Calculated properties

With MACE-MPA-0 (machine-learned potential), we obtain for Ti2Ge (No. 139) a total energy with respect to the P-62m structure of 5.94 meV atom⁻¹.
With DFT (LDA), we obtain for TiNbGe (No. 139) (remark: doubtful: it includes the strain energy of another functional's geometry) a total energy with respect to the P-62m structure of 39.58 meV atom⁻¹.
With hybrid DFT (HSE06), we obtain for PtAg5 (No. 123) (remark: doubtful: it includes the strain energy of another functional's geometry) a total energy with respect to the P-62m structure of 4.11 meV atom⁻¹.